Calculated properties

## the Σ57 (227)[1-10] symmetric tilt grain boundary in fcc Cu
r2SCAN meta-GGA results
remark: a lower structure may exist
shortest Cu–Cu interatomic distance: 2.36 angstrom